Computed values

When C<sub>11</sub>H<sub>8</sub>BrN<sub>3</sub>O (space group P-1, no. 2) is calculated with r2SCAN+rVV10 shifted to the HSE06 gap, the refractive index at 589 nm (at 20° from b) is 1.56, the refractive index at 589 nm (at 19° from a) is 1.97 and the refractive index at 589 nm (at 21° from c) is 2.28.
We ran DFT-r2SCAN on Au6 Ge2 Si1 Sr3 (space group P-3m1, no. 164) and found that its colour CIELAB (L*) is 75, its colour CIELAB (a*) is 0.00, its colour CIELAB (b*) is -2 and its colour CIELAB (C*) is 2.
When Bi2 O6 V1 Zn1 (space group P4mm, no. 99) is calculated with DFT-HSE06, the sizes of the largest moments within atomic spheres (V) is 0.71 μB.
We ran r2SCAN+U on Ba1 Np1 O6 Tc1 (space group P312, no. 149) and found that its computed least direct gap is 1.33 eV and its computed band gap with spin-orbit coupling is 1.11 eV.
We ran DFT-r2SCAN on Ir1 Rh1 Sr2 Zn6 (space group R-3m, no. 166) and found that its field gradient Vzz (Zn) is -13.3 ×10²¹ V/m², its field gradient's asymmetry (Zn) is 0.04, its quadrupole coupling size (Zn) is 39.3 MHz and its highest NQR line (Zn) is 11.8 MHz.
When Cd1 F8 K2 La1 (space group Pmmm, no. 47) is calculated with DFT-r2SCAN, the net magnetic moment is 0.08 μB/atom.
When Ga2 Ir2 La1 Sc1 (space group P-3m1, no. 164) is calculated with DFT-r2SCAN, the quadrupole coupling size (Sc) is 1.01 MHz, the highest NQR line (Sc) is 0.216 MHz, the field gradient Vzz (Ga) is 12.3 ×10²¹ V/m², the field gradient's asymmetry (Ga) is 0.00, the quadrupole coupling size (Ga) is 50.9 MHz and the highest NQR line (Ga) is 25.4 MHz.
We ran r2SCAN+U on Co1 Cu6 O8 (space group Fm-3m, no. 225) and found that its formation energy is -0.76 eV/atom.